Q: What does r2SCAN meta-GGA give for TiVMoRu in F-43m?
A: The resistivity ρ at 300 K is 15 micro-ohm cm.

Q: What does r2SCAN meta-GGA give for VMo in Pm-3m (1 + 1 superlattice) (remark: doubtful: two programs disagree under PBEsol)?
A: The resistivity ρ at 300 K is 6 micro-ohm cm.

Task: estimate the DFT (PBEsol) result for Al3Au2PtTi2Hf in Amm2, #38 (remark: doubtful).
Answer: resistivity ρ at 300 K 74 micro-ohm cm

Task: estimate the DFT (PBEsol) result for AuZr4 in I4/mmm, #139.
Answer: resistivity ρ at 300 K 58 micro-ohm cm